We ran r2SCAN+rVV10 on the etch step (*Ge)2(*GeH)Ge(CH3) + H2O(g) → (*Ge)2Ge(CH3)(OH) + *GeH2 (H2O breaking the Ge-Ge dimer bond) on Ge(100)(2×1) with two H atoms per dimer (one on each Ge) (cell area 1.28 nm²) and found that its final-state length of the newly formed Ge–O bond is 1.82 Å and its final-state length of the newly formed Ge–H bond is 1.53 Å.